| formula | theory | log10 k_fwd (s⁻¹ per site, unit coverages) at 200 °C | log10 k_fwd (s⁻¹ per site, unit coverages) at 300 °C | log10 k_fwd (s⁻¹ per site, unit coverages) at 400 °C | log₁₀(k_−1/s⁻¹), reverse step, per site with θ = 1 for each reacting adsorbate, T = 300 °C |
|---|---|---|---|---|---|
| the reaction CH2CH(CH2)O* + O* → CH2CH(CH)O* + OH* on Mo(321) | harmonic transition-state theory on RPBE//rev-vdW-DF2 | -9.0 | -5.2 | -2.5 | 1.6 |